| Crystal | System | Functional | Remark | Result |
|---|---|---|---|---|
| B4 zinc oxide | N_{O}–Na_{Zn} center, charge +4, C1 symmetry, atom: the defect's N, with 2 O, 1 Zn and 1 Na as neighbours | DFT-r2SCAN | further local modes may be missing | highest single-atom vibrational wavenumber with all other atoms frozen 1068 cm⁻¹; middle principal Einstein frequency of the atom with the rest of the lattice held fixed 1009 cm⁻¹; ν̃_E (softest axis, all other atoms fixed) 301 cm⁻¹ |
| S_O defect near the amorphous HfO₂/1L MoS₂ interface | 1.4 Å from interface 2 in a-HfO₂, coordinated by 3 Hf | r2SCAN+rVV10 | one site in one model; a metastable level in HSE06; the glass itself may hold the carrier; includes a wider rearrangement of the stack; not converged with the cell's size; an unsure charge correction; the same calculation in HSE06 missed its lab check | ε(+6/+5) − E_VBM (monolayer MoS₂) 0.13 eV |
| conversion of adsorbed Ru(acac)3 into adsorbed Ru(CH₃C(O)CHC(CH₂)O)(acac)2 plus adsorbed H on Ru(101̄5) covered beforehand with 10.6 B per nm² | 1.69 nm² cell, acac: acetylacetonate | harmonic transition-state theory on r2SCAN+rVV10//rev-vdW-DF2 | the same calculation in rev-vdW-DF2 missed its lab check on clean surfaces' barriers; the surface itself rearranges; the program warned about an electronic state; the search may have missed a lower arrangement of the layer; may be too fast, as any rise to the separated fragments isn't counted | log10 of the forward rate constant in s⁻¹ at 200 °C 9.4; log10 of the forward rate constant in s⁻¹ at 300 °C 10.1; log10 of the forward rate constant in s⁻¹ at 400 °C 10.5 |
| the reactant complex of the gas-phase protolysis Ir(EtCp)(CO)2 + HCOOH → Ir(HCOO)(CO)2 + EtCpH | singlet; EtCpH: 1-ethylcyclopentadiene | ωB97X-D3(BJ) | - | Ir-C bond length (bond that breaks during the reaction) 2.23 Å; Ir-C Mayer bond order (bond broken by the reaction) 1.81; H-O bond length (bond that breaks during the reaction) 0.99 Å; H-O Mayer bond order (bond broken by the reaction) 0.86; Ir-O bond distance (bond that forms during the reaction) 3.44 Å; bond order (Mayer) of the Ir–O bond formed on going from reactants to products 0.00 |
| bare Pt(111) | Cl atom (bonded to 3 Pt of the surface) of the adsorbed product of the step SiCl4 → SiCl3* + Cl*, coverage 0.94 per nm² | r2SCAN on r2SCAN+rVV10 geometries | the program warned about the relaxation's electronic state; the product may have lower forms | initial-state Bader charge of Cl (no core hole) -0.30 e; QTAIM charge of Cl in the presence of the core hole, including the hole's charge 0.04 e; screening electrons gained by the adsorbate with the core hole (Bader count, which overstates charge transfer) 0.69 |
| ZrO2/SiO2 on Si(001) | interstitial H (charge +1; 0.9 Å into the Si from the Si/SiO2 interface at the channel's upper face; nearest its centre are H at 0.0 Å, Si at 1.6 Å and Si at 1.6 Å) in a stack | PBEsol on HSE06 geometries | atoms' shifts narrowly missed their lab check; one small model of the interface | initial-state ΔBE(Si 2p) due to the defect (avg. of 2 atoms, 1.6 Å from defect center) 1.04 eV; defect-induced initial-state O 1s core-level shift for one atom 2.4 Å from the defect center 0.77 eV; defect-induced initial-state O 1s core-level shift for one atom 2.5 Å from the defect center 0.80 eV; initial-state ΔBE(Si 2p) due to the defect (avg. of 2 atoms, 3.1 Å from defect center) 0.32 eV; defect-induced initial-state O 1s core-level shift for one atom 3.2 Å from the defect center 0.36 eV; initial-state ΔBE(Si 2p) due to the defect (single atom, lower ΔBE of 2 site types 3.2 Å from defect center) 0.38 eV |
| InGaZnO₄ glass | reaction Ga-O + HBr → Ga-Br + H-O of one molecule with one Ga-O bond, reacting bond 1.91 Å, picked for a low product, attacked Ga CN(O) = 5, leaving O CN(Ga) = 3, angles to the bond 125°/131°, in the product | r2SCAN+rVV10 | a learned potential made the glass; other bonds change too; the molecule falls apart with no barrier | Bader charge on Ga at the site of attack 1.87 e; Bader charge q(O) of the leaving atom -1.30 e; AIM charge on the bromine atom from the reactant molecule -0.62 e; net Bader charge on the transferring H 0.62 e |
| substitutional Ru on the Si site at the coherent C54 TiSi₂(001)/O-terminated α-quartz SiO₂(0001) interface | replacing Si 1.5 Å from the interface plane, one solute atom every 0.59 nm², surface cells coinciding 1:1, rotation angle 0.1°, SiO₂ strained -2.9%/-3.4%, a-shortest, c-longest axis setting | DFT-r2SCAN | not checked against measurements; an idealized interface, with no sites tried inside the SiO2 | segregation energy E_seg (zero: solute substituting in bulk TiSi₂, negative: bound) -1.24 eV |